Calculated properties

CdMg2SeS2 (Cmc2_1, No. 36)
functional: AMSET without the carriers' screening of phonons (r2SCAN's bands fitted to HSE06's, with spin-orbit coupling)
mobility of holes at 900 K by AMSET: 1 cm²/(V s)
peak power factor with holes at 900 K by AMSET: 2.9 μW/(cm K²)
Seebeck coefficient with 10¹⁹ holes per cm³ at 900 K by AMSET: 573 μV/K
peak figure of merit with holes at 900 K for an assumed lattice: 0.23
mobility of holes at 900 K by AMSET along the second-best axis: 1 cm²/(V s)
rate at which polar phonons scatter holes in the pure crystal at 900 K: 627.8 per ps

TiNiSi-type PtTiGe
functional: r2SCAN
density: 11.22 g/cm³
energy above competing phases: 131 meV/atom
cohesive energy: 5.59 eV/atom
states at Fermi level: 0.12 per eV per atom

ordered AlSb0.5P0.5 (I-42d, No. 122)
functional: r2SCAN, of the electrons alone, at long wavelengths
birefringence: 0.003
refractive index: 3.011

PdAuPb4 (I422)
functional: Eliashberg theory (on r2SCAN's linear response, with PBEsol's spin-orbit correction)
Sommerfeld coefficient γ in r2SCAN, with any correction for spin-orbit coupling: 10.68 mJ/(mol K²)
superconducting temperature by anisotropic Eliashberg theory in r2SCAN, with any correction for spin-orbit coupling: 3.2 K
electron-phonon coupling λ in r2SCAN, with any correction for spin-orbit coupling: 0.95
superconducting temperature by isotropic Eliashberg theory in r2SCAN, with any correction for spin-orbit coupling: 3.2 K
spread of the superconducting gap over the Fermi surface in r2SCAN, with any correction for spin-orbit coupling: 17 %
London penetration depth without defects in r2SCAN, with any correction for spin-orbit coupling: 61 nm

(10-12) Hf3C2N surface (P-3m1, No. 164)
functional: r2SCAN
work function: 2.98 eV

RhZr3O (Cmcm, No. 63)
functional: HSE06
magnetic moment: 0.00 μB/atom

LaSrSi4 (I-4m2, No. 119)
functional: r2SCAN
London penetration depth without defects in r2SCAN, with any correction for spin-orbit coupling: 58 nm
coherence length without defects in r2SCAN, with any correction for spin-orbit coupling: 1298 nm
product of λ and the phonons' mean square energy in r2SCAN, with any correction for spin-orbit coupling: 267 meV²
logarithmic mean energy of the phonons that couple in r2SCAN, with any correction for spin-orbit coupling: 20.5 meV

SnMgBi2O6 (R3, No. 146)
functional: r2SCAN
bulk modulus: 93 GPa